Hg3AsPCl2 in P1, no. 1 by r2SCAN+D3(BJ) → enthalpy of mixing ΔH_mix from the P-1 end members Hg3As2Cl2 and Hg3P2Cl2 4.838 meV atom⁻¹